Al2SeS (R3m) / PET-MAD-S 1.6+D3(BJ) (machine-learned potential) / modulus of rigidity (Hill average): 23.40 GPa / modulus of elasticity (Hill average): 58.88 GPa / elastic stiffness c11: 109.7 GPa / elastic stiffness c12: 30.19 GPa / elastic stiffness c13: 11.63 GPa / elastic stiffness c33: 60.36 GPa